Simulation summary

With r2SCAN, we obtain for I migration by the interstitial mechanism in TiSi2 (Fddd) (at rest I takes a site of Si and pushes that atom out, with a the shortest axis and c the longest, at the highest saddle for diffusion within the (010) plane, I next to 4 Ti and 6 Si, host Si displaced off the lattice sites) a Bader charge on I of -0.65 e and a V_Bader(I) of 22.3 Å³.